First-principles data

Task: estimate the RPBE//rev-vdW-DF2 result for CH2CH(a) → CH2C(a) + H(a) on TiN(100)-N/Ti (remark: not checked against measurements).
Answer: reaction energy (each species adsorbed separately) 1.15 eV

Q: What does optB88-vdW//rev-vdW-DF2 give for splitting of chemisorbed SiH2Br into adsorbed SiHBr and a hydrogen adatom on Si-terminated MoSi2(112) with the tetragonal structure (remark: not checked against measurements)?
A: The reaction energy (each species adsorbed separately) is -0.28 eV.

Q: What does rev-vdW-DF2//r²SCAN+rVV10 give for the reaction [CH3S]* + Ru(EtCp)2 → EtCp* + [CH3S]Ru(EtCp) (Ru(EtCp)2 = bis(ethylcyclopentadienyl)ruthenium) at a full inhibitor layer of methanethiol (bound by MeSH → CH3S* + ½ H2; 6.3 per nm²) on Ru (0001), bare (1.57 nm² surface unit cell) (remark: not checked against measurements)?
A: The reaction energy (from the separated reactants to the separated products) is 3.61 eV.

Q: What does r²SCAN+rVV10//rev-vdW-DF2 give for decomposition of surface-bound CH3NH2 to CH2NH2* and H* on Ru/Si-terminated CsCl-type RuSi (110) (remark: not checked against measurements)?
A: The reaction energy (each species adsorbed separately) is 0.60 eV.

Task: estimate the r²SCAN+rVV10//rev-vdW-DF2 result for the reaction CCN* → C2* + N* on Rh(111) (remark: not checked against measurements; the slab's lower magnetic state isn't used).
Answer: reaction energy (each species adsorbed separately) -0.06 eV

Task: estimate the optB88-vdW//rev-vdW-DF2 result for Me-amd loss from adsorbed Al(Me-amd)(C2H5), giving Al(C2H5)* + Me-amd*, on Al/Co-terminated CoAl(110) (Me-amd: N,N'-dimethylacetamidinate) (remark: this method puts whole depositions too far uphill).
Answer: reaction energy (each species adsorbed separately) -0.06 eV

Q: What does rev-vdW-DF2 give for the reaction HCO* → CH* + O* on Ni/Si-terminated NiSi(010) (axes b < a < c) (remark: not checked against measurements)?
A: The reaction energy (each species adsorbed separately) is -1.08 eV.

Q: What does r²SCAN+rVV10//rev-vdW-DF2 give for the reaction AlH(CH3)2F* → Al(CH3)2F* + H* on Al-terminated RuAl(100) precovered with 13.0 F per nm² (1.07 nm² cell) (remark: this method puts whole depositions too far uphill; the surface itself rearranges; the layer rearranges into a higher form than its reference, and a lower one may exist; an adsorbed state may be short-lived)?
A: The reaction energy (each species adsorbed separately) is -0.03 eV.

Task: estimate the rev-vdW-DF2 result for the reaction C2H6* → C2H5* + H* on N-terminated ε-TaN(10-11) (remark: not checked against measurements).
Answer: reaction energy (each species adsorbed separately) -0.99 eV

Q: What does rev-vdW-DF2//r²SCAN+rVV10 give for the reaction O-H* + O-HfBr3* → (O)2HfBr2* + HBr (later ligand exchange; following O-H* + HfBr4 → O-HfBr3* + HBr; the grafted Hf is bonded to one O and one OH of the surface) on amorphous SiO2 with a surface OH concentration of 4.1 per nm² (surface cell area 1.45 nm²) (remark: not checked against measurements; one patch of a glass that a learned potential made)?
A: The reaction energy (to the separated products) is 0.74 eV, the reaction energy (to the separated products, at the best site found) is 0.60 eV, the reaction energy (to the adsorbed products, before desorption) is 0.38 eV and the desorption energy of the gaseous product is 0.35 eV.

Task: estimate the r²SCAN+rVV10//rev-vdW-DF2 result for CNH2* → NH2* + C* on Si-terminated IrSi(011) (b < a < c setting) (remark: not checked against measurements).
Answer: reaction energy (each species adsorbed separately) 0.28 eV

Task: estimate the rev-vdW-DF2 result for Mo(CH2CHCH2)(CO)(ads) → Mo(CO)(ads) + CH2CHCH2(ads) on Mo(111) (remark: this method puts whole depositions too far uphill).
Answer: reaction energy (each species adsorbed separately) 0.43 eV

Q: What does HSE06-D3(BJ)//r²SCAN+rVV10 give for the reaction [C4H9O3P]H* + HfCl4 → [C4H9O3P]HfCl3* + HCl at a full inhibitor layer of butylphosphonic acid (bound by BuPO3H2 + OH* → PC4H10O3* + H2O; 5.6 per nm²), less one molecule per cell, on model native oxide of Cu: Cu2O(100), bridging OH coverage 5.6 per nm² (1.43 nm² surface unit cell) (remark: not checked against measurements; a chelated product may be lower; the reference layer relaxed to a lower form)?
A: The reaction energy (from the separated reactants to the separated products) is 0.79 eV.

Task: estimate the optB88-vdW//rev-vdW-DF2 result for the reaction Al(Cp)* → Al* + (Cp)* on Al-terminated Al3Ta(110) (remark: this method puts whole depositions too far uphill).
Answer: reaction energy (each species adsorbed separately) -0.15 eV

Task: estimate the r²SCAN+rVV10//rev-vdW-DF2 result for the reaction Ir(C2H4)2(Cp)* + O* → Ir(C2H4)2* + cyclo[CH(O)CHCHCHCH]* on Ir(211) (remark: this method puts whole depositions too far uphill).
Answer: reaction energy (each species adsorbed separately) -1.27 eV

Task: estimate the optB88-vdW//rev-vdW-DF2 result for the elementary step Pt(CH2)* + * → Pt* + CH2* on Pt(111) (remark: this method puts whole depositions too far uphill).
Answer: reaction energy (each species adsorbed separately) 0.29 eV

Q: What does optB88-vdW//r²SCAN+rVV10 give for the reaction CoCp(CO)2 → C7H4CoO2* + H* (by C-H scission; CoCp(CO)2 = dicarbonyl(cyclopentadienyl)cobalt) on W (110), bare (1.13 nm² surface unit cell) (remark: not checked against measurements)?
A: The reaction energy (from the separated reactants to the adsorbed products) is -4.25 eV.

Q: What does RPBE//rev-vdW-DF2 give for CH2CCH* → CH2C* + CH* on Al-terminated θ-CuAl2(001) (remark: not checked against measurements)?
A: The reaction energy (each species adsorbed separately) is 0.05 eV.

Task: estimate the rev-vdW-DF2 result for N(CH3)2 group transfer from adsorbed Al(N(CH3)2)(C2H5) to the Al-terminated Al3Ti(110) surface leaving adsorbed Al(C2H5) (remark: this method puts whole depositions too far uphill).
Answer: reaction energy (each species adsorbed separately) 0.25 eV

Task: estimate the RPBE//rev-vdW-DF2 result for CH3NH2* → CH3* + NH2* on Al/Sc-terminated Al3Sc(111) (remark: not checked against measurements).
Answer: reaction energy (each species adsorbed separately) -0.37 eV

Task: estimate the RPBE//rev-vdW-DF2 result for the reaction SiOCH(CH2N(CH3)2)(CH3)* → dmap* + Si* on Si-terminated NiSi2(111) (dmap: 1-dimethylamino-2-propoxide) (remark: not checked against measurements).
Answer: reaction energy (each species adsorbed separately) -0.76 eV

Q: What does r²SCAN+rVV10 give for the reaction [C4H9S]* + Hf(NMe2)4 → NMe2* + [C4H9S]Hf(NMe2)3 (Hf(NMe2)4 = tetrakis(dimethylamido)hafnium) at a full inhibitor layer of butanethiol (bound by BuSH + OH* → C4H9S* + H2O; 5.2 per nm²) on OH-terminated amorphous InGaZnO4 (6.9 OH nm⁻²) (1.16 nm² surface unit cell) (remark: not checked against measurements; one patch of a glass that a learned potential made; the slab has a lower form)?
A: The reaction energy (from the separated reactants to the adsorbed products) is 0.25 eV.

Q: What does rev-vdW-DF2 give for splitting of Al(CH2CHCH2)(N(CH3)2)* into Al(CH2CHCH2)* and N(CH3)2* on the Al/Ir termination of IrAl(110) (remark: this method puts whole depositions too far uphill)?
A: The reaction energy (each species adsorbed separately) is 0.65 eV.

Q: What does r²SCAN+rVV10 give for the reaction SiMe3(NMe2) → SiMe3* + NMe2* (SiMe3(NMe2) = (dimethylamino)trimethylsilane) on clean a-Al2O3 surface (1.11 nm² surface unit cell) (remark: not checked against measurements; one patch of a glass that a learned potential made)?
A: The reaction energy (from the separated reactants to the adsorbed products) is -2.17 eV.

Task: estimate the r²SCAN+rVV10//rev-vdW-DF2 result for the reaction Co(CH2CHCH2)(CO)2* → Co(CO)2* + CH2CHCH2* on Co(0001) (remark: this method puts whole depositions too far uphill; its magnetic state may differ from rev-vdW-DF2's).
Answer: reaction energy (each species adsorbed separately) -0.41 eV

Q: What does rev-vdW-DF2//r²SCAN+rVV10 give for the reaction N-H* + Si2Cl6 → N-Si(SiCl3)Cl2* + HCl on amorphous Si3N4 surface with 4.3 NH2 nm⁻² and 4.3 NH nm⁻² (1.16 nm² surface unit cell) (remark: not checked against measurements; its edge-sharing tetrahedra may be unusually reactive; one patch of a glass that a learned potential made; the slab has a lower form)?
A: The reaction energy (from the separated reactants to the separated products) is -0.31 eV.

Task: estimate the r²SCAN+rVV10//rev-vdW-DF2 result for SiH3I(a) → SiH3(a) + I(a) on Ti5Si3(0001)-Si/Ti (remark: not checked against measurements; run without spin, with rev-vdW-DF2's change with spin added; the program warned about an electronic state; an adsorbate has partly split).
Answer: reaction energy (each species adsorbed separately) -1.61 eV

Q: What does HSE06-D3(BJ)//r²SCAN+rVV10 with a ωB97M-V cluster correction give for the etch step (*Si)2(*SiCl)Si• + ClF3(g) → (*Si)2(*SiCl)SiF + ClF2(g) (the dangling bond taking F from ClF3) on Si(100)-(2×1), with one Cl on each dimer atom (1.18 nm² cell) (remark: not checked against measurements; a structure isn't fully relaxed; other bonds change too)?
A: The reaction energy (from the separated reactants to the separated products) is -3.72 eV and the desorption energy of the gaseous product is 2.87 eV.

Task: estimate the optB88-vdW//rev-vdW-DF2 result for Al–Cp bond cleavage in CpAl(CH3CH(CH2)CH3)2* yielding Al(CH3CH(CH2)CH3)2* and surface-bound Cp on the Al/Rh termination of RhAl(110) (remark: this method puts whole depositions too far uphill).
Answer: reaction energy (each species adsorbed separately) -0.37 eV

Task: estimate the optB88-vdW//r²SCAN+rVV10 result for the reaction Hf(OiPr)4 → C12H27HfO4* + H* (by C-H scission; Hf(OiPr)4 = tetraisopropoxohafnium) at a full inhibitor layer of acetylacetone (enol) (bound by Hacac → C5H7O2* + ½ H2; 2.7 per nm²) on Cu (111), bare (1.48 nm² surface unit cell) (remark: not checked against measurements; a product has no bond to the surface, and might desorb; the inhibitors move aside, over an unknown barrier).
Answer: reaction energy (from the separated reactants to the adsorbed products) -1.77 eV

Task: estimate the optB88-vdW//rev-vdW-DF2 result for the reaction SiBr2* → SiBr* + Br* on Si-terminated C54-TiSi2(111) precovered with 17.6 Si per nm² (1.36 nm² cell) (remark: not checked against measurements; the surface itself rearranges; the layer rearranges into a lower form than its reference; the layer has a lower arrangement that the search missed; the search may have missed a lower arrangement of the layer).
Answer: reaction energy (each species adsorbed separately) -0.50 eV

Task: estimate the rev-vdW-DF2//r²SCAN+rVV10 result for the etch step (*Ge)2(*GeCl)SiCl → the surface without it + SiCl2(g) (SiCl2 leaving, with its neighbour's Cl) on Cl-terminated Si0.5Ge0.5(100)-(2×1) with one Cl per dimer atom (at the Si that starts bonded to Cl at 2.04, Ge at 2.38, Ge at 2.39 and Ge at 2.46 Å, whose 2.39 Å bond breaks, whose 2.38 Å bond breaks, whose 2.46 Å bond breaks, 1.22 nm² cell) (remark: not checked against measurements; for the first to leave a perfect terrace; one random arrangement of the alloy).
Answer: reaction energy (to the adsorbed products, before desorption) 2.63 eV